Computed values

We ran DFT-HSE06 on Te on Se's site in orthorhombic Sb2Se3 in Pnma (on the 4c site with 3 Sb neighbours at a mean 2.87 Å) (remark: a charge may not be stable) and found that its transition level above valence band (+2/0) is 0.30 eV and its transition level below conduction band (+2/0) is 1.14 eV. When the gas-phase dissociative ionization e⁻ + SiBr(NMe2)2 → SiBr(NMe2) + NMe2⁺ (rearranged) + 2 e⁻ is calculated with CCSD(T)//ωB97X-D3(BJ) (remark: not checked against measurements), the thermochemical threshold energy at 0 K is 7.71 eV. We ran optB88-vdW//rev-vdW-DF2 on the reaction HCHO* → HCO* + H* on Ir(100) (remark: not checked against measurements) and found that its reaction energy (each species adsorbed separately) is -0.75 eV. We ran r2SCAN+rVV10 on the band of the rock of CH3 bonded to N (the highest in wavenumber of 3 such; one mode per cell) at the reacting site after the step SiMe3(NMe2) → SiMe3* + NMe2* on uncovered (110) face of tungsten (A_cell = 1.1 nm²) (remark: such values missed their lab check in r2SCAN+rVV10; the product may have lower forms) and found that its harmonic wavenumber is 1188 cm-1 and its harmonic wavenumber with D in place of H is 1057 cm-1. We ran ωB97X-D3(BJ) on gaseous PdF(hfac)⁻ (doublet, anion of: fluoro(hexafluoroacetylacetonato)palladium) and found that its zero-point energy is 1.846 eV. When the aqueous cleavage of the Ge-O bond of Ge(OH)-OGeOH (a cluster model of GeO) by HF (3 further explicit waters, etchant at 1 mol/L, associative path) is calculated with PBE0-D3(BJ)/SMD//B3LYP-D4 (remark: this method missed its lab check; rough, as its top isn't a saddle), the Gibbs energy barrier at 25 °C (largest rise from the reactants or any minimum reached first) is 27.5 kJ/mol and the log10 of the Eyring rate per bond in s⁻¹ (25 °C, 1 mol/L of etchant) is 8.0. We ran RPBE on rescaled r2SCAN geometries on a freestanding nanowire (growth direction [2-1-10], diameter 0.74 nm) of Cu2Al3 in P-3m1, trigonal (periodic Al7Cu5 cell of 12 atoms, current parallel to the wire, at 300 K) (remark: not checked against measurements; partly reconstructed from the ideal cut) and found that its ballistic conductance (Fermi level shifted by -0.2 eV) is 4.24 G₀, its ballistic conductance (Fermi level shifted by -0.1 eV) is 4.06 G₀, its ballistic conductance (Fermi level shifted by +0.1 eV) is 5.92 G₀ and its ballistic conductance (Fermi level shifted by +0.2 eV) is 5.46 G₀. We ran DFT-PBEsol on the band of the bend of OH bonded to Si (mixed with the Si-O stretch of OH bonded to Si; motion of the slab's own bonds; the 2nd highest in wavenumber of 3 such; one mode per cell) at the reacting site after the step Ge-O-H* + HfCl4 → Ge-O-HfCl3* + HCl (earlier: GeCl4 binds at O-H and loses Cl as HCl, then H2O replaces the grafted group's Cl with OH, releasing HCl (three times)) on alpha-cristobalite SiO2 (101) surface carrying 4.9 × 10¹⁴ single silanols/cm² (A_cell = 1.6 nm²) (remark: such values missed their lab check in r2SCAN+rVV10; the product may have lower forms) and found that its harmonic wavenumber is 955 cm-1.